Computed values

r2SCAN on r2SCAN+rVV10 geometries run on a free-standing (110) film of 6 cation layers cut from rutile (P42/mnm) TiO2, 2×1 cell, bare, doped with 1 Al for Ti and 1 F for O per 38 Å² cell, dopants in the outermost cation layer (remark: not checked against measurements) finished: solution energy (taking up corundum and HF and giving off rutile TiO2 and H2O) = -0.549 eV per Al, Δ(E_vac,near − E_vac,far) on doping (faces near to and far from the dopants) = -0.08 eV
r2SCAN on r2SCAN+rVV10 geometries run on unsupported (100) nanosheet comprising 6 cationic layers of orthorhombic Pca21-ZrO2, polar axis c, 1×2 cell, bare, doped with 1 Al for Zr and 1 F for O per 51 Å² cell, dopants in the middle layers (remark: not checked against measurements; the doped film is only metastable) finished: E_sol(Al) per Al, corundum and HF absorbed, monoclinic ZrO2 and H2O expelled = -0.164 eV per Al, absolute change in vacuum-level offset upon doping = 0.05 eV